{"compound": "Pd4Se", "space_group": "P-421c", "system": "+1.2% uniaxial strain along [001]", "method": "AM05", "average DOS within approximately ±0.2 eV of the Fermi level [states/eV per atom]": 0.456, "strain-induced change in total energy [meV/atom]": 0.602, "tension-positive uniaxial stress [GPa]": 1.003}
{"compound": "CaAlF₆", "space_group": "No. 225", "system": "-0.75% uniaxial strain parallel to [111]", "method": "DFT-r2SCAN", "average DOS within approximately ±0.2 eV of the Fermi level [states/eV per atom]": 1.401, "strain-induced change in total energy [meV/atom]": 0.049, "tension-positive uniaxial stress [GPa]": -0.141}
{"compound": "In₂B₂P₃Sb", "space_group": "No. 160", "method": "DFT-r2SCAN", "average DOS within approximately ±0.2 eV of the Fermi level [states/eV per atom]": 0.025}
{"compound": "NaCl-type CdSe", "system": "(110) plane strained biaxially by +2.4%, remaining dimensions unchanged", "method": "MS2", "average DOS within approximately ±0.2 eV of the Fermi level [states/eV per atom]": 0.217, "avg. Fermi velocity vF [10⁵ m/s]": 3.282, "strain-induced change in total energy [meV/atom]": 11.93, "mean in-plane stress σ∥ (positive = tensile) [GPa]": 3.394}